{"compound": "rhombohedral Ni3C", "system": "Ir-on-Ni substitution (IrNi), 1 out of 24", "method": "GAM", "remark": "doubtful: it includes the strain energy of another functional's geometry", "substitution energy E_sub [eV]": 0.2}
{"compound": "HfNi3Zn2", "space_group": "P-3m1", "system": "Cu-on-Zn substitution (CuZn) (next to 3 Hf, 8 Ni and 3 Zn), 1 out of 12", "method": "PET-OMat-S (machine-learned potential)", "substitution energy E_sub [eV]": 0.4}
{"compound": "Cd3Zn3Se2Te4", "space_group": "P3m1", "system": "In substituting for Zn (site 2 of 3), 1 in 9", "method": "r²SCAN+rVV10", "remark": "doubtful: it includes the strain energy of another functional's geometry", "substitution energy E_sub [eV]": 1.0}
{"compound": "ordered Sn0.5Ge0.5Sb2Te4", "system": "As-on-Te substitution (AsTe) (site 1 of 4) in a sheet, 1 out of 16", "method": "DFT-r2SCAN", "remark": "doubtful", "substitution energy E_sub [eV]": 0.9}